At the HSE06 level, MgPt2Ni (C2/m, no. 12) shows an average DOS within approximately ±0.4 eV of the Fermi level of 0.245 states/eV per atom, a spin polarisation in the vicinity of the Fermi level of -18.01 % and a maximum local spin moment of 1.344 μB.

According to r2SCAN50, Mg2YNbO6 (R3, no. 146) (with the lattice vectors of Mg2ScNbO6) has a calculated bandgap energy of 8.9 eV.

According to ωB97X, CsPbBr3 (R-3c) (+3% biaxial strain in the (0001) plane, other dimensions held) has a calculated bandgap energy of 6.8 eV.

At the HISS level, PbAg2SiS3Se (P1, no. 1) shows a conduction-band effective mass of 0.63 m₀.

According to GGA-PBEsol, rock-salt tin arsenide (Fm-3m, no. 225) (at p = 3 GPa) has an incompressibility of 88 GPa.

At the r²SCAN level, Mg2Cd2SSe3 (P3m1, no. 156) shows an E_f of -1.1 eV atom⁻¹.

According to TM, ZrScRh10 (C2/m, no. 12) has an average DOS within approximately ±0.4 eV of the Fermi level of 1.129 states/eV per atom.

According to GGA-PBEsol, MgZn3Ge4As8 (P1, no. 1) has a volume of 23 Å³/atom.

According to GFN1-xTB (tight binding), ordered AlP0.25As0.75 (R3m, no. 160) (at p = 6 GPa) has a volume of 20 Å³/atom.

According to PET-MAD-S 1.6+D3(BJ) (machine-learned potential), Rb2NaAgTiSe4 (C222, no. 21) has a Voigt–Reuss–Hill shear modulus of 10.38 GPa, a Young's modulus E in the Hill approximation of 26.56 GPa, a maximum zone-centre vibrational frequency of the computational cell of 326.4 cm^-1, a Hill-averaged Poisson ratio of 0.280, a speed of sound (longitudinal, polycrystalline) of 2.892 km/s and a transverse acoustic velocity v_T in polycrystalline form of 1.599 km/s.

According to GGA-PBEsol, ordered LiCl0.5I0.5 (I-42d, no. 122) (under biaxial strain of +3% in the (001) plane) has a volume of 26 Å³/atom.

According to HSE06, Sc2AgSi2 (P4/mbm, no. 127) has an average DOS within approximately ±0.2 eV of the Fermi level of 0.383 states/eV per atom.

According to HSE06, AgCuAl2 (Pmm2) has a calculated bandgap energy of 0.0 eV.

At the mTASK level, CrFeF6 (R-3, no. 148) (remark: not the ground state; doubtful) shows a hole effective mass (harmonic mean over directions) of 5.530 m₀.

According to r2SCAN+SOC, Ta2V3 (Fmmm, no. 69) has a volume of 15 Å³/atom.

At the GGA-PBEsol level, ScCoZn (Imma, no. 74) shows an average DOS within approximately ±0.2 eV of the Fermi level of 0.697 states/eV per atom, a Voigt–Reuss–Hill shear modulus of 62.33 GPa, a Young's modulus E in the Hill approximation of 161.6 GPa, a Hill-averaged Poisson ratio of 0.296, a speed of sound (longitudinal, polycrystalline) of 5.724 km/s and a transverse acoustic velocity v_T in polycrystalline form of 3.082 km/s.